First-principles data

* reactant complex of the gas-phase ligand exchange Rh(EtCp)(CO)2 + Al(CH3)3 → Rh(CH3)(CO)2 + Al(EtCp)(CH3)2, singlet: ωB97M-V//ωB97X-D3(BJ) (remark: not checked against measurements) enthalpy at 298 K relative to the separated reactants -59.3 kJ/mol
* SiF(CH3)3···Al(CH3)2F product complex formed by gas-phase ligand exchange between SiF2(CH3)2 and Al(CH3)3, singlet: PW6B95-D3(BJ)//ωB97X-D3(BJ) (remark: not checked against measurements) enthalpy at 298 K relative to the separated reactants -109.6 kJ/mol
* complex between the products Si(NH2)4 and CH3OH of the gas-phase Si(NH2)3(OCH3) + NH3 protolysis, singlet: PBE0-D3(BJ)//ωB97X-D3(BJ) (remark: not checked against measurements) enthalpy at 298 K relative to the separated reactants 14.6 kJ/mol
* ReCl4I···AlClI2 product complex formed by gas-phase ligand exchange between ReCl5 and AlI3, triplet: PBE0-D3(BJ)//ωB97X-D3(BJ) (remark: not checked against measurements; strong spin-orbit coupling is left out) enthalpy at 298 K relative to the separated reactants -115.9 kJ/mol
* reactant complex (RC) for the ligand-exchange reaction WOF4 + SiCl(CH3)3 → WOClF3 + SiF(CH3)3 in the gas phase, singlet: PW6B95-D3(BJ)//ωB97X-D3(BJ) (remark: not checked against measurements) enthalpy at 298 K relative to the separated reactants -45.4 kJ/mol
* product complex of the gas-phase protolysis NiCp(NO) + CH3OH → Ni(CH3O)(NO) + CpH, singlet: PBE0-D3(BJ)//ωB97X-D3(BJ) (remark: not checked against measurements; spin-contaminated) enthalpy at 298 K relative to the separated reactants 83.3 kJ/mol
* intermediate of the gas-phase silylation Ir(hfac)(CO)2 + SiH4 → Ir(SiH3)(CO)2 + Hhfac, singlet, whose only reacting bonds are the old Ir-O and the new Ir-Si; Hhfac: hexafluoroacetylacetone (enol), hfac: hexafluoroacetylacetonate: r2SCAN-D4//ωB97X-D3(BJ) (remark: not checked against measurements) enthalpy at 298 K relative to the separated reactants -37.0 kJ/mol
* SiH3Br···AlH2Br product complex formed by gas-phase ligand exchange between SiH2Br2 and AlH3, singlet: r2SCAN-D4//ωB97X-D3(BJ) (remark: not checked against measurements) enthalpy at 298 K relative to the separated reactants -113.2 kJ/mol
* the reactant complex of the gas-phase ligand exchange Ta(CH3)3Cl2 + Zn(C2H5)2 → Ta(C2H5)(CH3)3Cl + Zn(C2H5)Cl, singlet: PW6B95-D3(BJ)//ωB97X-D3(BJ) (remark: not checked against measurements) enthalpy at 298 K relative to the separated reactants -20.0 kJ/mol
* product complex of the gas-phase protolysis Ni(CH2CHCH2)Cp + HBr → Ni(CH2CHCH2)Br + CpH, singlet: r2SCAN-D4//ωB97X-D3(BJ) (remark: not checked against measurements) enthalpy at 298 K relative to the separated reactants -53.6 kJ/mol
* reactant complex (RC) for the ligand-exchange reaction Mo(CH2CHCH2)4 + Zn(C2H5)2 → Mo(CH2CHCH2)3(C2H5) + Zn(CH2CHCH2)(C2H5) in the gas phase, singlet: ωB97M-V//ωB97X-D3(BJ) (remark: not checked against measurements) enthalpy at 298 K relative to the separated reactants -23.8 kJ/mol
* the product complex of the gas-phase ligand exchange W(CH3)6 + BH3 → WH(CH3)5 + BH2CH3, singlet: PBE0-D3(BJ)//ωB97X-D3(BJ) (remark: not checked against measurements) enthalpy at 298 K relative to the separated reactants -161.5 kJ/mol
* gas-phase WF6 + GeH2 → W(GeH2F)F5 insertion intermediate, singlet, with both the old and the new bonds: PW6B95-D3(BJ)//ωB97X-D3(BJ) (remark: not checked against measurements) enthalpy at 298 K relative to the separated reactants -64.0 kJ/mol
* reactant complex of the gas-phase abstraction Ir(Me-amd)(CO)2 + CH3 → Ir(CH3NC(CH2)NCH3)(CO)2 + CH4, doublet; Me-amd: N,N'-dimethylacetamidinate: PBE0-D3(BJ)//ωB97X-D3(BJ) (remark: not checked against measurements) enthalpy at 298 K relative to the separated reactants -7.2 kJ/mol
* Ta(CH3)3I2···Al(CH3)2I product complex formed by gas-phase ligand exchange between Ta(CH3)2I3 and Al(CH3)3, singlet: ωB97M-V//ωB97X-D3(BJ) (remark: not checked against measurements) enthalpy at 298 K relative to the separated reactants -78.8 kJ/mol
* the reactant complex of the gas-phase abstraction Ti(N(CH3)2)3Cp + OH → Ti(CH3NCH2)(N(CH3)2)2Cp + H2O, doublet: PBE0-D3(BJ)//ωB97X-D3(BJ) (remark: not checked against measurements) enthalpy at 298 K relative to the separated reactants -158.9 kJ/mol
* reactant complex of the gas-phase protolysis MoCp2Cl2 + HI → MoCpCl2I + CpH, singlet: r2SCAN-D4//ωB97X-D3(BJ) (remark: not checked against measurements) enthalpy at 298 K relative to the separated reactants -37.2 kJ/mol
* reactant adduct in the vapor-phase protolysis step Zn(C2H5)(NH2) + NH3 → Zn(NH2)2 + C2H6, singlet: PW6B95-D3(BJ)//ωB97X-D3(BJ) (remark: not checked against measurements) enthalpy at 298 K relative to the separated reactants -38.8 kJ/mol
* the reactant complex of the gas-phase oxidative addition Rh(EtCp) + CH3CH2I → Rh(C2H5)(EtCp)I, triplet: PW6B95-D3(BJ)//ωB97X-D3(BJ) (remark: not checked against measurements) enthalpy at 298 K relative to the separated reactants -100.0 kJ/mol
* gas-phase intermediate of the ligand exchange ZrCl4 + Al(N(CH3)2)3 → Zr(N(CH3)2)Cl3 + Al(N(CH3)2)2Cl, singlet, with both the old and the new bonds: PW6B95-D3(BJ)//ωB97X-D3(BJ) (remark: not checked against measurements) enthalpy at 298 K relative to the separated reactants -195.2 kJ/mol
* product complex of the gas-phase protolysis Ni(CH2CHCH2)Cp + HBr → NiCpBr + CH3CHCH2, singlet: ωB97M-V//ωB97X-D3(BJ) (remark: not checked against measurements) enthalpy at 298 K relative to the separated reactants -113.9 kJ/mol
* reactant complex of the gas-phase oxidative addition Rh(EtCp)(CO) + PH3 → RhH(EtCp)(PH2)(CO), singlet: PW6B95-D3(BJ)//ωB97X-D3(BJ) (remark: not checked against measurements) enthalpy at 298 K relative to the separated reactants -184.4 kJ/mol
* BH2CH3···AlH2(CH3) product complex formed by gas-phase ligand exchange between BH(CH3)2 and AlH3, singlet: r2SCAN-D4//ωB97X-D3(BJ) (remark: not checked against measurements) enthalpy at 298 K relative to the separated reactants -144.8 kJ/mol
* product complex of the gas-phase protolysis Hf(N(CH3)2)3Cp + HCl → Hf(N(CH3)2)2CpCl + HN(CH3)2, singlet: PBE0-D3(BJ)//ωB97X-D3(BJ) (remark: not checked against measurements) enthalpy at 298 K relative to the separated reactants -151.2 kJ/mol
* reactant adduct in the vapor-phase protolysis step BCl2OH + H2O → BCl(OH)2 + HCl, singlet: r2SCAN-D4//ωB97X-D3(BJ) (remark: not checked against measurements) enthalpy at 298 K relative to the separated reactants -33.6 kJ/mol
* the reactant complex of the gas-phase oxidative addition Ru(acac)2(CO) + SiH2Cl2 → RuH(SiHCl2)(acac)2(CO), singlet; acac: acetylacetonate: PW6B95-D3(BJ)//ωB97X-D3(BJ) (remark: not checked against measurements) enthalpy at 298 K relative to the separated reactants -46.3 kJ/mol
* reactant complex (RC) for the ligand-exchange reaction SiHCl(CH3)2 + AlH3 → SiH2ClCH3 + AlH2(CH3) in the gas phase, singlet: r2SCAN-D4//ωB97X-D3(BJ) (remark: not checked against measurements) enthalpy at 298 K relative to the separated reactants -45.9 kJ/mol
* product complex of the gas-phase silylation Rh(Me-amd)(CO)2 + SiH4 → Rh(SiH3)(CO)2 + HMe-amd, singlet; HMe-amd: N,N'-dimethylacetamidine, Me-amd: N,N'-dimethylacetamidinate: PBE0-D3(BJ)//ωB97X-D3(BJ) (remark: not checked against measurements) enthalpy at 298 K relative to the separated reactants -77.1 kJ/mol
* reactant adduct in the vapor-phase protolysis step WBr5 + H2O2 → W(OOH)Br4 + HBr, doublet: ωB97M-V//ωB97X-D3(BJ) (remark: not checked against measurements; strong spin-orbit coupling is left out) enthalpy at 298 K relative to the separated reactants -60.4 kJ/mol
* the reactant complex of the gas-phase abstraction Sc(N(CH3)2)3 + OH → Sc(CH3NCH2)(N(CH3)2)2 + H2O, doublet: PBE0-D3(BJ)//ωB97X-D3(BJ) (remark: not checked against measurements) enthalpy at 298 K relative to the separated reactants -312.4 kJ/mol
* the reactant complex of the gas-phase protolysis Ru(Me-amd)2(CO)2 + HCOOH → Ru(Me-amd)(HCOO)(CO)2 + HMe-amd, singlet; HMe-amd: N,N'-dimethylacetamidine, Me-amd: N,N'-dimethylacetamidinate: PW6B95-D3(BJ)//ωB97X-D3(BJ) (remark: not checked against measurements) enthalpy at 298 K relative to the separated reactants -42.6 kJ/mol
* intermediate of the gas-phase ligand exchange Al(CH3)2Cl + Al(N(CH3)2)3 → Al(N(CH3)2)(CH3)2 + Al(N(CH3)2)2Cl, singlet, with both the old and the new bonds: PW6B95-D3(BJ)//ωB97X-D3(BJ) (remark: not checked against measurements) enthalpy at 298 K relative to the separated reactants -179.5 kJ/mol